DFT results

formula & space group & case & method & result \\
\hline
Ag6AsPS6 & R3 & at 0.5 GPa & r2SCAN+D3(BJ) & volume per atom 20.3 Å^3/atom \\
InScTl₂Se₄ & P2/m & - & PBEsol & formation enthalpy -0.84 eV/atom \\
Na₂AlH₅ & P4/mmm & - & LDA & formation enthalpy -0.29 eV/atom \\
NbSbO₅ & P4/nmm & - & PET-MAD-S 1.6 (machine-learned potential) & volume per atom 14.1 Å^3/atom \\